First-principles data

Compound	Symmetry	Case	Method	Calculated band gap [eV]
IrHgSe4	P2/m	in the unit cell of IrHgS4	DFT-HSE06	0.00